First-principles data

a shorted capacitor of polar (Pca21) Hf0.5Zr0.5O2 (001) between RhAl(110) electrodes, 8 cation planes thick, ordered alloy, CsCl-type RhAl strained to fit the film, abrupt single-domain model, polarization counted from cubic fluorite, polarized from bottom to top, with one O vacancy in the outermost layer at the top interface, one per 79 Å², neutral cell, planes counted from the interface that the polarization points away from; r2SCAN+rVV10 (remark: not checked against measurements); defect-induced band shift in cation layer 7 with respect to the Fermi level -0.21 eV; defect-induced band shift in cation layer 8 with respect to the Fermi level -0.15 eV
(001)-oriented polar orthorhombic Hf0.5Zr0.5O2 (space group Pca2_1) between short-circuited (110)-oriented molybdenum electrodes, 8 cation planes thick, ordered alloy, bcc Mo strained to fit the film, abrupt single-domain model, polarization counted from cubic fluorite, polarized from bottom to top, with one O vacancy between cation planes 1 and 2 from the bottom, on a site that is fourfold in the bulk, one per 79 Å², neutral cell, planes counted from the interface that the polarization points away from; r2SCAN+rVV10 (remark: not checked against measurements; the defect is spread over several sites); defect-induced band shift in cation layer 7 with respect to the Fermi level -0.04 eV; defect-induced band shift in cation layer 8 with respect to the Fermi level 0.00 eV
zero-bias junction of w-AlN(0001) with O-terminated IrO2(101) on both sides, 8 cation planes thick, rutile IrO2 strained to fit the film, single domain, polarized from bottom to top, with one N moved from the film's outermost layer into the electrode at the bottom interface, one per 50 Å², neutral cell, planes counted from the interface that the polarization points away from; r2SCAN+rVV10 (remark: not checked against measurements; an electrode reconstructed; the vacancy moved or changed its form; the defect is spread over several sites); defect-induced band shift in cation layer 7 with respect to the Fermi level 0.03 eV; defect-induced band shift in cation layer 8 with respect to the Fermi level 0.01 eV
short-circuited IrAl(110)/Hf0.5Zr0.5O2(001)/IrAl(110) capacitor with a ferroelectric Pca2_1 film, 8 cation planes thick, ordered alloy, CsCl-type IrAl strained to fit the film, abrupt single-domain model, polarization counted from cubic fluorite, polarized from bottom to top, with one O moved from the film's outermost layer into the electrode at the bottom interface, one per 79 Å², neutral cell, planes counted from the interface that the polarization points away from; r2SCAN+rVV10 (remark: not checked against measurements); defect-induced band shift in cation layer 7 with respect to the Fermi level -0.09 eV; defect-induced band shift in cation layer 8 with respect to the Fermi level -0.05 eV
metal-ferroelectric-metal stack of (001)-oriented Pca2_1 Hf0.5Zr0.5O2 and Si-terminated MoSi2(001) at zero bias, 8 cation planes thick, ordered alloy, tetragonal MoSi2 strained to fit the film, abrupt single-domain model, polarization counted from cubic fluorite, polarized from bottom to top, with one O vacancy in the outermost layer at the bottom interface, one per 53 Å², neutral cell, planes counted from the interface that the polarization points away from; r2SCAN+rVV10 (remark: not checked against measurements); defect-induced band shift in cation layer 7 with respect to the Fermi level -0.03 eV; defect-induced band shift in cation layer 8 with respect to the Fermi level -0.01 eV
orthorhombic (Pca2_1) Hf0.5Zr0.5O2(001) ferroelectric capacitor with Ti-terminated TiN(111) electrodes at zero bias, 8 cation planes thick, ordered alloy, rock-salt TiN strained to fit the film, abrupt single-domain model, polarization counted from cubic fluorite, polarized from bottom to top, with one O vacancy between cation planes 6 and 7 from the bottom, on a site that is fourfold in the bulk, one per 79 Å², neutral cell, planes counted from the interface that the polarization points away from; r2SCAN+rVV10 (remark: not checked against measurements; the film became distorted at an interface); defect-induced band shift in cation layer 7 with respect to the Fermi level 0.10 eV; defect-induced band shift in cation layer 8 with respect to the Fermi level 0.00 eV
(001)-oriented polar orthorhombic Hf0.5Zr0.5O2 (space group Pca2_1) between short-circuited (110)-oriented platinum electrodes, 8 cation planes thick, ordered alloy, fcc Pt strained to fit the film, abrupt single-domain model, polarization counted from cubic fluorite, polarized from bottom to top, with one O moved from the film's outermost layer into the electrode at the top interface, one per 79 Å², neutral cell, planes counted from the interface that the polarization points away from; r2SCAN+rVV10 (remark: not checked against measurements; the electrode is strained by up to 5.7%; an electrode reconstructed; the defect is spread over several sites); defect-induced band shift in cation layer 7 with respect to the Fermi level -0.25 eV; defect-induced band shift in cation layer 8 with respect to the Fermi level -0.20 eV
short-circuited MIM structure (insulator: wurtzite AlN(0001), electrodes: MoSi2(110)), 8 cation planes thick, tetragonal MoSi2 strained to fit the film, abrupt single-domain model, polarized from bottom to top, with one N moved from the film's outermost layer into the electrode at the top interface, one per 75 Å², neutral cell, planes counted from the interface that the polarization points away from; r2SCAN+rVV10 (remark: not checked against measurements; an electrode reconstructed); defect-induced band shift in cation layer 7 with respect to the Fermi level -0.37 eV; defect-induced band shift in cation layer 8 with respect to the Fermi level -0.17 eV